First-principles data

r2SCAN run on Ru (elemental ruthenium) in P6₃/mmc, substitutional Al-S pair (both on Ru sites), 96-site supercell, pair separation 3.73 Å, lattice-site separation 4.27 Å, 3 common host neighbors finished: minimum S-Ru distance = 2.29 angstrom, displacement of S from the ideal lattice site = 0.53 angstrom